Simulation summary

Within DFT (r2SCAN), Be2B5C5 in P21/m is found to have an energy of formation of -0.02 eV/atom.

Within G0W0 with spin-orbit coupling, Y5TaWO12 in P-1 is found to have a calculated band gap of 2.07 eV.